DFT results

At the hybrid DFT (HSE06) level, Y₂SnS in No. 166 shows an elastic stiffness coefficient c44 of 37.30 GPa.
According to PET-OMAD-S (machine-learned potential), chalcopyrite AgTlSe₂ in No. 122 has an elastic stiffness coefficient c44 of 20.89 GPa, a Voigt-Reuss-Hill Poisson ratio ν_VRH of 0.366, a longitudinal wave speed c_L in a polycrystal of 3.112 km/s, a transverse elastic wave velocity in the polycrystal of 1.431 km/s and a Debye temperature from elastic constants of 157.4 K.
At the PET-OMat-S (machine-learned potential) level, GaBiTe₂ in No. 166 shows an elastic stiffness coefficient c44 of 30.64 GPa, a Voigt-Reuss-Hill Poisson ratio ν_VRH of 0.212, a longitudinal wave speed c_L in a polycrystal of 2.760 km/s, a transverse elastic wave velocity in the polycrystal of 1.669 km/s and a Debye temperature from elastic constants of 173.5 K.
At the DFT (PBEsol) level, ZrPtPb in No. 216 shows an elastic stiffness coefficient c44 of 63.10 GPa, a Voigt-Reuss-Hill Poisson ratio ν_VRH of 0.313, a longitudinal wave speed c_L in a polycrystal of 4.147 km/s, a transverse elastic wave velocity in the polycrystal of 2.163 km/s and a Debye temperature from elastic constants of 256.9 K.